Calculated properties

ZrSnS4 in P2/m, monoclinic, at 0.5 GPa | PBE+D3(BJ) | lowest q = 0 optical phonon frequency ν_opt (minus sign if imaginary): 41.47 cm^-1
MgZnSSe in Pmm2, orthorhombic | HSE06@PBE | theoretical direct band gap: 2.951 eV
Ta6AuCu in Pm-3 | EAM (force field) | bulk modulus B0: 152 GPa
Sn2Ge2SSe7 in Cm, +2% uniaxial strain along [001] | PBE+D3(BJ) | longest center-to-vertex distance in the Sn coordination polyhedron: 2.727 Å | mean transverse strain ε_trans: -0.676 %
KNaH2S2 in Pm, monoclinic | PBE | unit-cell edge length a: 4.224 Å | b lattice parameter: 4.938 Å | c lattice constant: 6.329 Å | ρ: 1.638 g/cm3 | mean NN distance: 1.859 Å | interaxial angle β in the conventional cell: 99.99 deg
Nb2SSeTe2 in P3m1 | PBEsol (remark: doubtful: it includes the strain energy of another functional's geometry) | formation energy: -0.67 eV/atom
GeSiS2Se2 in P1, triclinic, P1 order with 58% unlike pairs | LDA | average volume per atom: 23.1 Å³/atom
Mg2SSe in P-4m2 | r2SCAN+rVV10 | theoretical band-gap energy: 3.44 eV
CuAlTi2O6 in R3, rhombohedral, -2.25% biaxial strain in the (0001) plane | r2SCAN+D3(BJ)-ATM | theoretical direct band gap: 1.142 eV
Zr3HfO8 in Amm2, -3% uniaxial strain along [100], other dimensions held | PBE | average electron effective mass: 0.88 m0
CoPt in Pm-3m, cubic | WC | electronic density of states near the Fermi level (within about 0.2 eV): 1.688 states/eV per atom | degree of spin polarisation around EF: -79.97 % | maximum local spin moment: 1.885 Bohr magnetons; vs measured: CoPt (CuAuI type, P4/mmm): ordered moment 1.6 μB (for Co, ordered)
PdFe in R-3m, rhombohedral | EAM (force field) | elastic stiffness coefficient c44: 46.00 GPa | Poisson's ratio (Voigt–Reuss–Hill average): 0.361 | polycrystalline longitudinal sound velocity: 4.888 km s⁻¹ | vt (polycrystal): 2.282 km s⁻¹ | Debye temperature (elastic): 323.1 K
NbMo2TaS8 in P-6m2, hexagonal, at 4 GPa | r2SCAN+D3(BJ) | average volume per atom: 17.5 Å³/atom
K2Co2O3 in P21/c | PBE+U | formation energy: -1.38 eV/atom
NaLi7O4 in P-43m | PBE | average volume per atom: 9.1 Å³/atom
molybdenum phosphide in P63/mmc, hexagonal, +1% biaxial strain in the (0001) plane | SevenNet-l3i5 (machine-learned potential) | energy relative to the unstrained structure: 0.931 meV per atom | mean biaxial stress (tension positive): 1.021 GPa